We ran DFT-r2SCAN on Be2GaSi2N5 (space group C222_1) and found that its magnetic moment is 0.00 μB per atom.
We ran DFT-r2SCAN on Ta5W17GeBi (space group I4mm) and found that its magnetic moment is 0.00 μB per atom.